Computed values

crystal, space group, method, remark, "energy of mixing ΔE_mix (reference states: AgTeF6 and AgTeCl6, both in space group Fm-3m) [meV per atom]"
AgTeCl2F4, "I4/mmm, no. 139", PBEsol+D3(BJ), doubtful: it includes the strain energy of another functional's geometry, -7.910